{"formula": "LaTi2Ir2", "sg": "I4/mmm", "case": "neutral La vacancy (V(La)), supercell size: 25 atoms, reference: pure elements", "xc": "PBEsol", "defect formation energy [eV]": 4.14}
{"formula": "V4Mo5", "sg": "C2/m", "case": "neutral Mo vacancy (Vac(Mo)) (site 2 of 3), 36-atom supercell, V-rich conditions", "xc": "r2SCAN", "defect formation energy [eV]": 3.68}
{"formula": "La3Rh2CuIn3", "sg": "P31m", "case": "neutral La on the In site (La(In)), supercell size: 27 atoms, reference: pure elements", "xc": "N12", "remark": "doubtful: it includes the strain energy of another functional's geometry", "defect formation energy [eV]": 0.75}
{"formula": "CaH4SeO6", "sg": "C2/c", "case": "neutral O vacancy (V(O)) (next to 1 Se), supercell size: 24 atoms, reference: pure elements", "xc": "MACE-MPA-0 (machine-learned potential)", "defect formation energy [eV]": 1.15}
{"formula": "LaOH", "sg": "F-43m", "case": "neutral O vacancy, 24-atom cell, from the pure elements", "xc": "TM", "defect formation energy [eV]": 6.43}
{"formula": "CaZn4Si3", "sg": "P4/mmm", "case": "neutral Si interstitial (Si(i)), supercell size: 32 atoms, reference: pure elements", "xc": "r²SCAN+D3(BJ)-ATM", "defect formation energy [eV]": 2.85}
{"formula": "Mg2PdO4", "sg": "Imma", "case": "neutral O vacancy (V(O)) (next to 3 Mg and 1 Pd), supercell size: 56 atoms, reference: pure elements", "xc": "r2SCAN", "defect formation energy [eV]": 3.46}
{"formula": "Ti2NbAl9", "sg": "Immm", "case": "neutral N interstitial, 36-atom cell, from the pure elements", "xc": "optB88-vdW", "remark": "doubtful: it includes the strain energy of another functional's geometry", "defect formation energy [eV]": -0.93}